Computed values

Within rev-vdW-DF2, F transfer to the surface (RuF4* → RuF3* + F*) on the Al-terminated RuAl(100) slab with a preadsorbed C layer of 7.4 atoms nm⁻² (1.07 nm² cell) (remark: the layer has a lower arrangement that the search missed; the surface itself rearranges; the layer rearranges into a lower form than its reference; the search may have missed a lower arrangement of the layer; further bonds break past the saddle) is found to have a length of the breaking Ru-F bond in the transition state of 2.74 angstrom, an abs(ν_imag) at the TS, rigid slab of 183 cm^-1 and a net charge on the adsorbate at the saddle point (Bader partitioning) of -3.20 e.